Computed values

cleavage of the Ge–H bond in the GeH(SiH3)(OH)–H cluster model of SiGe by OH⁻ in aqueous solution, 3 additional explicit water molecules, 1 M etchant, associative mechanism; r2SCAN-D4/SMD//B3LYP-D4 (remark: this method missed its lab check; the change with temperature is unreliable; rough, as its top isn't a saddle; ωB97M-V's barriers for Ge and SiGe are far above those from measured etch rates); common logarithm of the transition-state theory (TST) rate per bond per second in 1 molar etchant at 80 °C -1.8